{"compound": "LaAu", "space_group": "Pnma, no. 62", "method": "r²SCAN", "formation enthalpy [eV atom⁻¹]": -0.92}
{"compound": "HfZrIr2Sn2", "space_group": "Pmn2_1, no. 31", "method": "PBEsol", "formation enthalpy [eV atom⁻¹]": -0.60}
{"compound": "Bi5SbTe4S5", "space_group": "Cm, no. 8", "method": "r2SCAN+D4", "remark": "doubtful: it includes the strain energy of another functional's geometry", "formation enthalpy [eV atom⁻¹]": -0.33}
{"compound": "HgGa4As4S", "space_group": "R3m, no. 160", "method": "HSE06", "formation enthalpy [eV atom⁻¹]": -0.44}